[r2SCAN+rVV10] Ba₄Zn₃ in I4/mmm: electron occupation of the 5p subshell per barium atom = 6.0, centre of gravity of the occupied Ba 5p states with respect to the Fermi energy = -14.34 eV, electron occupation of the 3d subshell per zinc atom = 10, centre of gravity of the occupied Zn 3d states with respect to the Fermi energy = -7.29 eV
[r2SCAN meta-GGA] Ba4AlSbO8 in Cmmm: B/G ratio = 2.03, longitudinal speed of sound = 5.20 km s⁻¹, shear wave velocity = 2.83 km s⁻¹, average sound speed v_avg = 3.16 km s⁻¹, Debye temperature θD = 379 K, minimum lattice thermal conductivity κ_min = 0.98 W/mK
[r2SCAN+rVV10] Sr₂In₂Bi₂Sb in C2/m (remark: metallic, and in good metals electrons carry most of the heat): B/G ratio = 2.26, longitudinal speed of sound = 2.79 km s⁻¹, shear wave velocity = 1.47 km s⁻¹, average sound speed v_avg = 1.64 km s⁻¹, Debye temperature θD = 152 K, minimum lattice thermal conductivity κ_min = 0.31 W/mK
[r2SCAN+rVV10] Li2CeSnBr8 in P-1: Li–Br nearest-neighbor distance = 2.49 Å, Ce–Br nearest-neighbor distance = 2.75 Å, Sn–Br nearest-neighbor distance = 2.90 Å
[r2SCAN+rVV10] C₁₂H₂₄CaCl₂N₆O₇ in C2: hole mass along the b-axis = 1.4 mₑ
[r2SCAN meta-GGA] calcium magnesium diphosphate (CaMgP₂O₇) in P-1: B/G ratio = 1.66, longitudinal speed of sound = 6.70 km s⁻¹, shear wave velocity = 3.87 km s⁻¹, average sound speed v_avg = 4.30 km s⁻¹, Debye temperature θD = 567 K, minimum lattice thermal conductivity κ_min = 1.6 W/mK
[r2SCAN+U] CsZnVP₆O₁₈ in P1: calculated minimum vertical gap between the valence and conduction bands = 1.82 eV
[r2SCAN meta-GGA] Sr₂Zn₆Si₃ in P-62m: EFG tensor eigenvalue Vzz for Sr = -0.23 ×10²¹ V/m², quadrupole asymmetry parameter for strontium = 0.00, Sr quadrupolar coupling constant CQ (absolute value) = 1.69 MHz, highest nuclear quadrupole resonance frequency of strontium = 0.281 MHz, EFG tensor eigenvalue Vzz for Si = -1.69 ×10²¹ V/m², quadrupole asymmetry parameter for silicon = 0.09